DFT results

Formula; Symmetry; System; Method; Calculated band gap [eV]
SrCdF4; R-3m; (11-20) surface, 7.9 Å film; HSE06@PBE; 6.13
GaAlN2; P3m1; (11-20) surface, 4.8 Å film; DFT-PBE; 1.52